{"formula": "TiMoVCrC2", "sg": "P4mm", "xc": "PBEsol", "near-Fermi-level density of states (DOS, window half-width ≈ 0.2 eV) [states/eV per atom]": 0.463, "G_VRH [GPa]": 162.3, "Young's modulus (Voigt–Reuss–Hill average) [GPa]": 404.6, "elastic constant C11 [GPa]": 483.4, "elastic constant C12 [GPa]": 203.3, "elastic constant C13 [GPa]": 133.6}
{"formula": "CdHg2Zn2S5", "sg": "R3m", "xc": "r2SCAN", "calculated min. direct gap [eV]": 0.858}
{"formula": "Sb3AlN3As", "sg": "Pm", "xc": "PET-MAD-S 1.6 (machine-learned potential)", "lowest zone-center optical phonon frequency (negative if imaginary) [1/cm]": 46.97}
{"formula": "YRhCuZn", "sg": "F-43m", "xc": "r2SCAN", "near-Fermi-level density of states (DOS, window half-width ≈ 0.2 eV) [states/eV per atom]": 0.551, "mean Fermi speed [10⁵ m/s]": 5.804}